Crystal, Space group, Theory, Result
LaSc5N6, P-3m1, PET-MAD-S 1.6 (machine-learned potential), arithmetic mean of the Voigt and Reuss shear moduli 140.8 GPa; Young's modulus (Voigt–Reuss–Hill average) 332.2 GPa; C11 351.7 GPa; C12 76.02 GPa; C13 78.56 GPa; C33 389.4 GPa
BaFeZnF6, P312, MACE-MPA-0 (machine-learned potential), arithmetic mean of the Voigt and Reuss shear moduli 16.38 GPa; Young's modulus (Voigt–Reuss–Hill average) 44.44 GPa; C11 75.24 GPa; C12 46.68 GPa; C13 39.50 GPa; C33 65.31 GPa
AlPS2Se2, P1, PET-MAD-S 1.6 (machine-learned potential), arithmetic mean of the Voigt and Reuss shear moduli 16.03 GPa; Young's modulus (Voigt–Reuss–Hill average) 39.39 GPa; Hill-averaged Poisson ratio 0.229; v_L (polycrystal) 3.829 km/s; polycrystalline shear wave velocity 2.270 km/s; θ_D^el 256.2 K
PbSnO3, R-3, DFT-PBEsol, arithmetic mean of the Voigt and Reuss shear moduli 23.61 GPa; Young's modulus (Voigt–Reuss–Hill average) 59.14 GPa; C11 154.5 GPa; C12 64.94 GPa; C13 24.64 GPa
KInO2, P6_3/mmc, optPBE-vdW, arithmetic mean of the Voigt and Reuss shear moduli 46.98 GPa; Young's modulus (Voigt–Reuss–Hill average) 119.7 GPa; C11 170.4 GPa; C12 67.78 GPa; C13 41.27 GPa
ReCu4In, F-43m, DFT-HSE06, arithmetic mean of the Voigt and Reuss shear moduli 48.33 GPa; Young's modulus (Voigt–Reuss–Hill average) 131.8 GPa; C11 212.3 GPa; C12 134.6 GPa; C44 55.90 GPa; Hill-averaged Poisson ratio 0.363
orthorhombic CaCl2, Pnnm, DFT-PBEsol, arithmetic mean of the Voigt and Reuss shear moduli 12.27 GPa; Young's modulus (Voigt–Reuss–Hill average) 30.62 GPa; Hill-averaged Poisson ratio 0.248; v_L (polycrystal) 4.037 km/s; polycrystalline shear wave velocity 2.338 km/s
CdHg2Se2Te, Imm2, PET-OMat-S (machine-learned potential), arithmetic mean of the Voigt and Reuss shear moduli 13.44 GPa; Young's modulus (Voigt–Reuss–Hill average) 36.14 GPa; Hill-averaged Poisson ratio 0.345; v_L (polycrystal) 2.889 km/s; polycrystalline shear wave velocity 1.407 km/s; θ_D^el 147.3 K